When a Ga atom (bonded to 5 O; 3.51 Å from the defect) at interstitial H (charge -1; as a hydroxyl; nearest metals Ga at 2.4 Å, In at 2.5 Å, In at 2.8 Å, In at 3.2 Å and Zn at 3.3 Å) in a-InGaZnO4 (cooling rate 3 K/ps) is calculated with LAK on r2SCAN geometries (remark: such values missed their lab check; a learned potential made the glass; it may ionize in a larger cell; metals trap two of the electrons, and in HSE06 such forms are almost never as stable as charge +1; includes a lasting rearrangement of the glass), the ⁷¹Ga quadrupole coupling C_Q (eQV_zz/h) is -8.8 MHz.